{"compound": "KLiGa2H8", "space_group": "R-3", "method": "r²SCAN", "magnetic moment [μB per atom]": 0.0}
{"compound": "WReB4", "space_group": "P-6m2", "method": "GGA-PBE", "magnetic moment [μB per atom]": 0.0}
{"compound": "magnesium silver antimonide (MgAgSb)", "space_group": "C2/m", "method": "r²SCAN", "magnetic moment [μB per atom]": 0.0}
{"compound": "Hf2WRe3", "space_group": "Ama2", "method": "r²SCAN", "magnetic moment [μB per atom]": 0.0}
{"compound": "Rh3Sn2", "space_group": "P-6m2", "method": "GGA-PBE", "magnetic moment [μB per atom]": 0.0}
{"compound": "rock-salt yttrium arsenide", "method": "GGA-PBE", "magnetic moment [μB per atom]": 0.0}
{"compound": "cesium hexabromoniobate(V) (CsNbBr6)", "space_group": "R-3m", "method": "HSEsol", "magnetic moment [μB per atom]": 0.0}
{"compound": "Ra2FeRuO6", "space_group": "R3m", "method": "r2SCAN+U", "magnetic moment [μB per atom]": 0.0}
{"compound": "Cr5Si3B", "space_group": "P6_3/mcm", "method": "GGA-PBE", "magnetic moment [μB per atom]": 0.4}
{"compound": "sodium gallium hydride (NaGaH4)", "space_group": "Cmcm", "method": "r²SCAN", "magnetic moment [μB per atom]": 0.0}
{"compound": "CuHfF6", "space_group": "I4/mmm", "method": "r²SCAN", "magnetic moment [μB per atom]": 0.1}
{"compound": "Cd2NiO2(BO3)", "space_group": "Pbam", "method": "r2SCAN+U", "magnetic moment [μB per atom]": 0.0}
{"compound": "KNb(AsO4)2", "space_group": "R-3", "method": "r2SCAN+rVV10", "magnetic moment [μB per atom]": 0.0}
{"compound": "NaSr2GdTe4", "space_group": "Cmmm", "method": "r²SCAN", "magnetic moment [μB per atom]": 0.0}
{"compound": "PbO", "space_group": "Pmn21", "method": "r2SCAN+rVV10", "magnetic moment [μB per atom]": 0.0}
{"compound": "InPa(BO3)2", "space_group": "R-3", "method": "r²SCAN", "magnetic moment [μB per atom]": 0.0}